Simulation summary

Calculations on Ti5Ga3O (P63/mcm) with r2SCAN meta-GGA yield a heat of formation of -1.07 eV per atom.
With r2SCAN meta-GGA, we obtain for AgCa2Ga3Pt4 (P-4m2, No. 115) a heat of formation of -0.83 eV per atom.
Calculations on ordered Ag2Se0.5S0.5 (Imma, No. 74) with r2SCAN meta-GGA yield a heat of formation of -0.08 eV per atom.
With r2SCAN+rVV10, we obtain for CsPo2Tl3 (Immm, No. 71) a heat of formation of -0.45 eV per atom.
Calculations on FeGdO6Te (P-31c, No. 163) with r2SCAN+U yield a heat of formation of -2.17 eV per atom.
Calculations on Cu2TiSn (P63/mmc) with r2SCAN meta-GGA yield a heat of formation of -0.12 eV per atom.
With r2SCAN meta-GGA, we obtain for AuPdSr2 (P21/m, No. 11) a heat of formation of -0.74 eV per atom.
Calculations on Ca3Cu2Ga4 (C2/m, No. 12) with r2SCAN meta-GGA yield a heat of formation of -0.44 eV per atom.
With r2SCAN meta-GGA, we obtain for BInNi2Rh (P4/mmm, No. 123) a heat of formation of -0.29 eV per atom.
With r2SCAN+rVV10, we obtain for BaZnSnSb2 (Cmc21) a heat of formation of -0.53 eV per atom.
With r2SCAN meta-GGA, we obtain for SrEuN4 (C2) a heat of formation of -0.72 eV per atom.
Calculations on As3Sb (Pmm2, No. 25) with r2SCAN meta-GGA yield a heat of formation of 0.05 eV per atom.
Calculations on AlSbTi (I4/mmm, No. 139) with r2SCAN meta-GGA yield a heat of formation of -0.38 eV per atom.
Calculations on Cs2KAuF6 (Fm-3m) with r2SCAN meta-GGA yield a heat of formation of -2.31 eV per atom.
Calculations on F2O6PdS2 (P-3, No. 147) with r2SCAN+rVV10 yield a heat of formation of -1.38 eV per atom.
With r2SCAN meta-GGA, we obtain for AcCe3La2N6 (C2/m, No. 12) a heat of formation of -1.57 eV per atom.
Calculations on NiO4STl (P21/m, No. 11) with r2SCAN+U yield a heat of formation of -1.24 eV per atom.
With r2SCAN+rVV10, we obtain for As4Ba3Cu2Zn2 (P-3m1, No. 164) a heat of formation of -0.86 eV per atom.
With r2SCAN meta-GGA, we obtain for Na3LiTh2S6 (C2/m) a heat of formation of -1.90 eV per atom.
Calculations on AgO4Te (C2/c, No. 15) with r2SCAN meta-GGA yield a heat of formation of -0.64 eV per atom.
With r2SCAN meta-GGA, we obtain for Au2La3Pd4 (C2/m, No. 12) a heat of formation of -0.83 eV per atom.
Calculations on Sc3Sb2Se (Immm) with r2SCAN meta-GGA yield a heat of formation of -1.35 eV per atom.
With r2SCAN meta-GGA, we obtain for Ca4GePt3 (Pmm2, No. 25) a heat of formation of -0.90 eV per atom.
Calculations on SrRuRhSi2 (I-4m2) with r2SCAN meta-GGA yield a heat of formation of -0.88 eV per atom.
With r2SCAN meta-GGA, we obtain for Y2NiRu (Fm-3m) a heat of formation of -0.34 eV per atom.
With r2SCAN meta-GGA, we obtain for BaSrCu2As4 (Amm2) a heat of formation of -0.72 eV per atom.
With r2SCAN+rVV10, we obtain for C14H12ClIN2O3 (P-1, No. 2) a heat of formation of -0.23 eV per atom.
Calculations on Y3MnIn3Ge2 (P-62m) with r2SCAN meta-GGA yield a heat of formation of -0.64 eV per atom.
With r2SCAN+rVV10, we obtain for CrCsCuSeTe2 (P21/m, No. 11) a heat of formation of -0.68 eV per atom.
With r2SCAN meta-GGA, we obtain for Ru6Sc5Sn (Cmmm, No. 65) a heat of formation of -0.55 eV per atom.
Calculations on Hf2SnY (Cmcm, No. 63) with r2SCAN meta-GGA yield a heat of formation of -0.52 eV per atom.
With r2SCAN meta-GGA, we obtain for F5NaORb2Zr (I4mm, No. 107) a heat of formation of -3.37 eV per atom.